1. Zr6IrCu5(010) surface [No. 65], thickness t = 13.6 Å: r2SCAN+SOC (remark: doubtful: it includes the strain energy of another functional's geometry) specific surface energy 1.70 J m-2
2. ScAl2(10-10) surface [No. 194], thickness t = 9.2 Å: DFT-r2SCAN specific surface energy 1.42 J m-2
3. MgPd2As [Cmcm], (001) surface, 3.6 Å film: CHGNet 0.3.0 (machine-learned potential) specific surface energy 0.81 J m-2
4. Ti2GaN(11-20) surface [No. 160], thickness t = 8.9 Å: HISS (remark: doubtful: it includes the strain energy of another functional's geometry) specific surface energy 2.26 J m-2
5. IrAsTe(010) surface [No. 29], thickness t = 18.5 Å: r2SCAN+D3(BJ) specific surface energy 1.23 J m-2
6. B11 TiAu [P4/nmm], (100) surface, 6.6 Å film: DFT-r2SCAN specific surface energy 2.01 J m-2
7. Ti3Cu2Ga(110) surface [No. 123], thickness t = 5.9 Å: DFT-HSE06 (remark: doubtful: it includes the strain energy of another functional's geometry) specific surface energy 1.81 J m-2
8. SrCaMgAsSb [Cmc21], (100) surface, 9.0 Å film: PET-OMAD-S (machine-learned potential) specific surface energy 0.82 J m-2